r2SCAN gives La2MgPtO6 [P21/c] a lattice thermal conductivity in its best direction at 300 K by the Boltzmann equation in r2SCAN of 5.52 W/(m K).